First-principles data

aqueous-phase scission of the yttrium–oxygen bond in Y(OH)F(H₂O)-OY(OH)₂(H₂O) (a molecular model for Y₂O₃) by the F⁻ ion, microsolvated by 3 extra waters, 1 mol/L etchant, metal binds the entering ligand first by ωB97M-V/SMD//B3LYP-D4 (remark: this method missed its lab check; includes the metal's uptake of water; the metal may hold too few waters; forms with a further bridge, which can be much lower, were left out) -> ΔE_el(separated reactants → reactant complex) -149.8 kJ/mol, electronic energy ΔE of the first TS (formation of the yttrium-fluorine bond) with the isolated reactants as zero -136.0 kJ/mol, E_elec(TS2, Y–O breaking and H transfer) − E_elec(separated reactants) -119.1 kJ/mol
aqueous cleavage of the Si-O bond of Si(OH)2-O in the ring Si(OH)2O(SiH2O)3 (a cluster model of SiO2) by HF2⁻ with NH4⁺, associative mechanism, 3 additional explicit waters, preformed etchant complex at 1 mol/L by ωB97M-V/SMD//B3LYP-D4 (remark: this method missed its lab check) -> ΔE_el(separated reactants → reactant complex) -47.8 kJ/mol, electronic energy of TS1 (Si–F bond formation and H transfer) relative to the separated reactants -31.6 kJ/mol, electronic energy of the first intermediate (adduct) relative to the separated reactants -47.9 kJ/mol, ΔE(TS2, H transfer) relative to separated reactants -37.4 kJ/mol, E_el(INT2, adduct) − E_el(separated reactants) -36.5 kJ/mol, electronic energy of TS3 (Si-O bond cleavage) relative to the separated reactants -35.1 kJ/mol